Calculated properties

CdI2-type PdTe₂ was studied in revPBE, where its density of states N(E) averaged over approximately E_F ± 0.2 eV equals 0.505 states/eV per atom and its average Fermi velocity equals 6.226 10⁵ m/s. rock salt LaSb (Fm3̄m, #225) (-1% biaxial strain in the (001) plane) was studied in DFT-PBEsol (remark: doubtful), where its density of states N(E) averaged over approximately E_F ± 0.2 eV equals 0.161 states/eV per atom. Al₂CuPt (P3m1, #156) was studied in WC, where its density of states N(E) averaged over approximately E_F ± 0.2 eV equals 0.350 states/eV per atom. Within vdW-DF2, Ir₂La (Fd3̄m, #227) is found to have a density of states N(E) averaged over approximately E_F ± 0.2 eV of 0.592 states/eV per atom.